{"compound": "amorphous In-Zn mixed oxide with a molar In-to-Zn ratio of 1:3", "system": "Zn atom (bonded to 4 O at 1.95 to 2.01 Å), defect-free, melt-quenched sample 7", "method": "LAK on r²SCAN geometries", "remark": "such values missed their lab check; a learned potential made the glass; the sign means little, as η is near 1", "⁶⁷Zn NMR quadrupolar coupling parameter C_Q [MHz]": -12.3}
{"compound": "amorphous In-Zn mixed oxide with a molar In-to-Zn ratio of 5:1", "system": "Zn atom (bonded to 4 O; 3.74 Å from the defect) at an O vacancy (charge 0; the missing O was bonded to 3 In; nearest metals In at 1.6 Å, In at 1.9 Å, In at 2.1 Å, In at 3.6 Å and In at 3.6 Å)", "method": "HSE06 on r²SCAN geometries", "remark": "such values missed their lab check; a learned potential made the glass", "⁶⁷Zn NMR quadrupolar coupling parameter C_Q [MHz]": -26.3}
{"compound": "amorphous Ga-Zn mixed oxide with a molar Ga-to-Zn ratio of 1:1", "system": "Zn atom (bonded to 4 O; 3.31 Å from the defect) at interstitial H (charge -1; as H on metal; nearest metals Zn at 1.6 Å, Ga at 2.1 Å, Ga at 2.4 Å, Zn at 3.0 Å and Zn at 3.1 Å)", "method": "HSE06 on r²SCAN geometries", "remark": "such values missed their lab check; a learned potential made the glass; usually not the lowest form at this charge", "⁶⁷Zn NMR quadrupolar coupling parameter C_Q [MHz]": -16.0}
{"compound": "amorphous Ga-Zn oxide (Ga:Zn = 1:5)", "system": "Zn atom (bonded to 4 O; to 5 O without the defect; 2.02 Å from the defect) at an O vacancy (charge +2; the missing O was bonded to 4 Zn; nearest metals Zn at 1.9 Å, Zn at 2.0 Å, Zn at 2.3 Å, Zn at 2.4 Å and Ga at 2.9 Å)", "method": "r²SCAN", "remark": "such values missed their lab check; a learned potential made the glass", "⁶⁷Zn NMR quadrupolar coupling parameter C_Q [MHz]": -22.1, "asymmetry parameter of the nuclear quadrupole interaction": 0.60}
{"compound": "amorphous InGaZnO_x (In/Ga/Zn molar ratio 3/1/1)", "system": "Zn atom (bonded to 5 O; to 3 O without the defect; 2.44 Å from the defect) at interstitial H (charge -1; as a hydroxyl; nearest metals Zn at 2.4 Å, Zn at 2.7 Å, In at 2.7 Å, In at 2.9 Å and In at 2.9 Å)", "method": "r²SCAN", "remark": "such values missed their lab check; a learned potential made the glass; metals trap two of the electrons, and in HSE06 such forms are almost never as stable as charge +1; includes a lasting rearrangement of the glass", "⁶⁷Zn NMR quadrupolar coupling parameter C_Q [MHz]": -17.6, "asymmetry parameter of the nuclear quadrupole interaction": 0.70}
{"compound": "amorphous In-Zn mixed oxide with a molar In-to-Zn ratio of 1:2", "system": "Zn atom (bonded to 4 O; 3.27 Å from the defect) at an O vacancy holding one H (charge +1; as H on metal; the missing O was bonded to 2 In and 2 Zn; nearest metals Zn at 1.9 Å, In at 2.1 Å, In at 2.2 Å, Zn at 2.7 Å and Zn at 3.4 Å)", "method": "LAK on r²SCAN geometries", "remark": "such values missed their lab check; a learned potential made the glass; includes a lasting rearrangement of the glass", "⁶⁷Zn NMR quadrupolar coupling parameter C_Q [MHz]": 13.3}
{"compound": "amorphous Ga-Zn oxide (Ga:Zn = 1:2)", "system": "Zn atom (bonded to 4 O; to 5 O without the defect; 3.98 Å from the defect) at an O vacancy holding two H (charge 0; as two H on metals; the missing O was bonded to 1 Ga and 3 Zn; nearest metals Zn at 2.0 Å, Ga at 2.2 Å, Zn at 2.3 Å, Zn at 2.3 Å and Ga at 3.3 Å)", "method": "r²SCAN", "remark": "such values missed their lab check; a learned potential made the glass", "⁶⁷Zn NMR quadrupolar coupling parameter C_Q [MHz]": 18.6, "asymmetry parameter of the nuclear quadrupole interaction": 0.50}
{"compound": "amorphous InGaZnO_x (In/Ga/Zn molar ratio 2/1/2)", "system": "Zn atom (bonded to 4 O; 2.40 Å from the defect) at interstitial H (charge +1; as a hydroxyl; nearest metals Zn at 2.4 Å, Zn at 2.5 Å, Zn at 2.5 Å, In at 2.6 Å and In at 3.0 Å)", "method": "HSE06 on r²SCAN geometries", "remark": "such values missed their lab check; a learned potential made the glass; includes a lasting rearrangement of the glass", "⁶⁷Zn NMR quadrupolar coupling parameter C_Q [MHz]": 21.0}
{"compound": "InGaZnO₄ in the amorphous state", "system": "Zn atom (bonded to 4 O; 2.90 Å from the defect) at an O vacancy holding one H (charge -1; as H on metal; the missing O was bonded to 1 In, 1 Ga and 1 Zn; nearest metals Ga at 1.7 Å, Zn at 1.7 Å, In at 2.4 Å, Ga at 2.6 Å and In at 2.9 Å)", "method": "HSE06 on r²SCAN geometries", "remark": "such values missed their lab check; a learned potential made the glass; it may ionize in a larger cell; metals trap two of the electrons, and in HSE06 such forms are almost never as stable as charge +1", "⁶⁷Zn NMR quadrupolar coupling parameter C_Q [MHz]": 16.2}
{"compound": "amorphous InGaZnO_x (In/Ga/Zn molar ratio 1/3/6)", "system": "Zn atom (bonded to 4 O; 3.64 Å from the defect) at interstitial H (charge -1; as a hydroxyl; nearest metals Ga at 2.5 Å, Zn at 2.5 Å, In at 3.0 Å, In at 3.0 Å and Ga at 3.0 Å)", "method": "LAK on r²SCAN geometries", "remark": "such values missed their lab check; a learned potential made the glass; it may ionize in a larger cell; metals trap two of the electrons, and in HSE06 such forms are almost never as stable as charge +1; the sign means little, as η is near 1", "⁶⁷Zn NMR quadrupolar coupling parameter C_Q [MHz]": -12.6}
{"compound": "amorphous Ga-Zn mixed oxide with a molar Ga-to-Zn ratio of 2:1", "system": "Zn atom (bonded to 5 O; to 4 O without the defect; 2.64 Å from the defect) at interstitial H (charge +1; as a hydroxyl; nearest metals Zn at 2.4 Å, Ga at 2.4 Å, Ga at 2.5 Å, Zn at 2.6 Å and Ga at 2.7 Å)", "method": "r²SCAN", "remark": "such values missed their lab check; a learned potential made the glass", "⁶⁷Zn NMR quadrupolar coupling parameter C_Q [MHz]": -28.0, "asymmetry parameter of the nuclear quadrupole interaction": 0.30}
{"compound": "amorphous In-Ga-Zn oxide (In:Ga:Zn = 1:2:1)", "system": "Zn atom (bonded to 4 O at 1.96 to 2.13 Å), defect-free, quenched sample 8", "method": "LAK on r²SCAN geometries", "remark": "such values missed their lab check; a learned potential made the glass", "⁶⁷Zn NMR quadrupolar coupling parameter C_Q [MHz]": 41.2}
{"compound": "amorphous InGaZnO_x (In/Ga/Zn molar ratio 5/1/3)", "system": "Zn atom (bonded to 4 O; 2.84 Å from the defect) at an O vacancy (charge +2; the missing O was bonded to 2 In and 2 Zn; nearest metals In at 2.3 Å, In at 2.5 Å, Zn at 2.5 Å, Zn at 2.7 Å and Zn at 2.8 Å)", "method": "LAK on r²SCAN geometries", "remark": "such values missed their lab check; a learned potential made the glass; includes a lasting rearrangement of the glass", "⁶⁷Zn NMR quadrupolar coupling parameter C_Q [MHz]": 18.3}
{"compound": "amorphous In-Zn mixed oxide with a molar In-to-Zn ratio of 1:5", "system": "Zn atom (bonded to 4 O; 3.63 Å from the defect) at interstitial H (charge -1; as H on metal; nearest metals Zn at 1.6 Å, Zn at 1.7 Å, Zn at 2.9 Å, Zn at 3.2 Å and Zn at 3.2 Å)", "method": "r²SCAN", "remark": "such values missed their lab check; a learned potential made the glass; usually not the lowest form at this charge; includes a lasting rearrangement of the glass; the sign means little, as η is near 1", "⁶⁷Zn NMR quadrupolar coupling parameter C_Q [MHz]": -13.4, "asymmetry parameter of the nuclear quadrupole interaction": 0.93}
{"compound": "amorphous InGaZnO_x (In/Ga/Zn molar ratio 5/1/6)", "system": "Zn atom (bonded to 4 O; 3.09 Å from the defect) at an O vacancy (charge +2; the missing O was bonded to 2 In and 2 Zn; nearest metals Zn at 2.1 Å, In at 2.2 Å, In at 2.6 Å, Zn at 2.8 Å and Zn at 3.1 Å)", "method": "LAK on r²SCAN geometries", "remark": "such values missed their lab check; a learned potential made the glass", "⁶⁷Zn NMR quadrupolar coupling parameter C_Q [MHz]": 13.0}
{"compound": "amorphous InGaZnO_x (In/Ga/Zn molar ratio 2/1/3)", "system": "Zn atom (bonded to 4 O; to 5 O without the defect; 2.52 Å from the defect) at an O vacancy (charge 0; the missing O was bonded to 2 In, 1 Ga and 1 Zn; nearest metals In at 2.3 Å, In at 2.4 Å, Zn at 2.5 Å, Ga at 3.0 Å and Zn at 3.2 Å)", "method": "LAK on r²SCAN geometries", "remark": "such values missed their lab check; a learned potential made the glass", "⁶⁷Zn NMR quadrupolar coupling parameter C_Q [MHz]": -28.8}